First-principles data

Sc₃C₂Sb [#194], neutral vacant C site, pure-element reservoirs, 36-atom supercell
functional: DFT-r2SCAN
defect formation energy: 0.03 eV

scandium aluminum nitride (ScAlN₂) [#10], neutral vacant Sc site (site 1 of 2), pure-element reservoirs, 24-atom supercell
functional: DFT-r2SCAN
defect formation energy: 9.27 eV

PdSe [R3m], neutral Pd-on-Se antisite, 30-atom cell, Se-rich
functional: PET-OMAD-S (machine-learned potential)
defect formation energy: 2.24 eV

copper cobalt nickel oxide (CuCoNiO₄) [#74], neutral Ni antisite on the Co site, pure-element reservoirs, 28-atom supercell
functional: DFT-r2SCAN
remark: doubtful: the reference from which the result counts may be unsound
defect formation energy: 0.65 eV

tungsten titanium vanadium oxide (W₂TiVO₈) [#44], neutral vacant O site (site 2 of 4), pure-element reservoirs, 36-atom supercell
functional: DFT-PBEsol
remark: doubtful: the cell isn't fully relaxed
defect formation energy: 5.15 eV

Ti₂Ru₃IrAl₂ intermetallic [#123], neutral Ti antisite on the Ru site (next to 8 Ti), pure-element reservoirs, 32-atom supercell
functional: DFT (LDA)
remark: doubtful: it includes the strain energy of another functional's geometry
defect formation energy: 1.62 eV

Pt₂CaB₂C [#139], neutral vacant C site, pure-element reservoirs, 30-atom supercell
functional: SOGGA
remark: doubtful: it includes the strain energy of another functional's geometry
defect formation energy: 0.79 eV

La₆RhSn₂ intermetallic [#157], neutral vacant La site (12-fold site), pure-element reservoirs, 27-atom supercell
functional: PET-OMat-S (machine-learned potential)
remark: doubtful: it relaxed to a cell whose proportions differ from the given one's by over 8%
defect formation energy: 1.34 eV